IrSi (iridium silicide) (space group Pnma), V_Si–S complex, S with 6 Ir and 2 Si neighbors, including Si vacancy formation, chemical potentials from gaseous S2 for S and the pure element for Si / r2SCAN+rVV10 on rescaled r2SCAN geometries (remark: not checked against measurements) / solution energy without ZPE correction: 1.12 eV / E_sol incl. r2SCAN ZPE: 1.15 eV
amorphous hydrogenated silicon with 10 at.% hydrogen content (simulated as H12Si108), reaction Si-Si + HCl → Si-Cl + H-Si of one molecule with one Si-Si bond, at one 2.29 Å bond picked as typical, with the attacked Si bonded to 1 H and 3 Si, and the leaving Si to 4 Si at angles of 103°, 113° and 123° to the bond, with the molecule beside it, before it reacts / r2SCAN+rVV10 (remark: a learned potential made the glass) / distance between the attacked and leaving Si atoms: 2.30 Å / Si–Cl distance (attacked atom to the molecule's Cl): 2.90 Å / Cl(molecule)–H(transferred) distance: 1.31 Å / distance d(Si–H) between the leaving and transferred atoms: 2.53 Å